Computed values

lead zirconium tin oxide (Pb2ZrSnO6) (P4mm, no. 99) | DFT (LDA) | formation energy from the elements: -2.29 eV atom⁻¹
Mg4PdZn intermetallic (C2/m, no. 12) | DFT-PBE | length of lattice vector a: 10.66 Å | lattice parameter b: 3.323 Å | c-axis length: 6.665 Å | density ρ: 3.987 g/cc | average nearest-neighbor distance: 2.769 Å | β (conventional cell): 108.4 °